Computed values

Task: estimate the r2SCAN result for the (101) Zr5Mo surface (space group P4/mmm) (12.7 Å thick layer) (remark: doubtful: the cells may differ in a second way, such as a distortion that only some of them made, so their differences needn't come from the stated change).
Answer: work function 3.36 eV

Q: What does LDA give for the (001) TaPt8 surface (space group I4/mmm) (7.8 Å thick layer)?
A: The work function is 5.52 eV.

Task: estimate the r2SCAN+SOC result for the (100) GeSiCSn surface (space group Pmm2) (5.4 Å thick layer).
Answer: work function 4.61 eV

Task: estimate the r2SCAN+SOC result for the (100) Ca2Sc2Sb2P surface (space group I4/mmm) (12.1 Å thick layer).
Answer: work function 3.25 eV

Q: What does HSE06 give for the (110) surface of Ti8Nb (space group I4/mmm) (6.1 Å film)?
A: The work function is 3.92 eV.

Q: What does r2SCAN give for the (11-20) surface of PdNi (space group P3m1) (4.0 Å film)?
A: The work function is 4.50 eV.

Task: estimate the r2SCAN result for the (110) surface of BSi2P (space group I-42d) (5.3 Å film).
Answer: work function 4.81 eV

Q: What does HISS give for the (110) SrCaAuAg surface (space group F-43m) (10.5 Å thick layer)?
A: The work function is 2.56 eV.